Calculated properties

Calculations on NbZrSe2Te2 in P-3m1, No. 164 (using the ZrTiSe2Te2 cell parameters) with HSE yield a calculated band gap of 0.00 eV.